Compound	Symmetry	Theory	Formation energy [eV per atom]
Ba₄GeSb₄	No. 137	r²SCAN+rVV10	-1.06
In₃Zr₃TiS₈	No. 166	r²SCAN	-1.33
Sc₄Co₂Rh	No. 166	r²SCAN	-0.38
Ca2Ni4Ge3	Cmce	r²SCAN	-0.41